{"compound": "W₂MoPt", "space_group": "P4/mmm", "method": "PBEsol", "lowest zone-centre optic mode frequency (negative when imaginary) [cm⁻¹]": 128.3, "phonon resistivity ρph perpendicular to c at T = 300 K [uOhm cm]": 13.09, "phonon-limited electrical resistivity ρc at 300 K [uOhm cm]": 14.10, "electron-phonon coupling constant λ": 0.669, "electron mean free path at 300 K [nm]": 4.930}
{"compound": "orthorhombic ZnSiN₂", "space_group": "Pna2₁", "method": "PBEsol", "εs": 10}
{"compound": "Cu2CdSiSTe2Se", "space_group": "Cm", "system": "+1.2% shear strain between [100] and [010]", "method": "MS-B86bl", "calculated VBM–CBM gap [eV]": 0.6}
{"compound": "hcp Co", "space_group": "P63/mmc", "system": "+2% uniaxial strain along [1-100]", "method": "mBEEF", "magnetic moment [μ_B/atom]": 1.7, "measured": "unstrained Co (hcp, P63/mmc): saturation moment per atom 1.7 μB"}
{"compound": "CaAu₂O₄", "space_group": "I4₁/a", "method": "r2SCAN+D3(BJ)", "E_form [eV/atom]": -1.3}
{"compound": "Ta₂WMo", "space_group": "P4/mmm", "method": "LAK", "density of states N(E) averaged over approximately EF ± 0.2 eV [states/eV per atom]": 0.826, "Fermi-surface average of vF [10⁵ m/s]": 5.795}
{"compound": "SiN₃Cl", "space_group": "P2₁/m", "method": "r²SCAN", "remark": "without LO-TO splitting", "maximum zone-center phonon frequency (no LO-TO splitting) [cm⁻¹]": 2200}
{"compound": "Mg₃CdS₄", "space_group": "P4̄3m", "system": "uniaxial strain ∥ [001]: -2.25%", "method": "r²SCAN", "lowest zone-centre optic mode frequency (negative when imaginary) [cm⁻¹]": 82.46, "κl,avg (300 K) [W/(m K)]": 12.28, "300 K lattice thermal conductivity (LTC) transverse to the c axis [W/(m K)]": 12.32, "κL,c(300 K) [W/(m K)]": 12.18, "direction-averaged lattice contribution to the thermal conductivity at 300 K with every element isotopically pure [W/(m K)]": 12.71}
{"compound": "KSc2NbO6", "space_group": "C2/m", "method": "HSE06", "remark": "without LO-TO splitting", "maximum zone-center phonon frequency (no LO-TO splitting) [cm⁻¹]": 821}
{"compound": "MgIn₂Te₄", "space_group": "P4̄2m", "method": "PBEsol", "V/N [Å3/atom]": 35}
{"compound": "Be₄SeS₃", "space_group": "Amm2", "method": "r²SCAN", "E_form [eV/atom]": -1.1}
{"compound": "MoTiCN", "space_group": "P2/m", "method": "r²SCAN", "V/N [Å3/atom]": 10}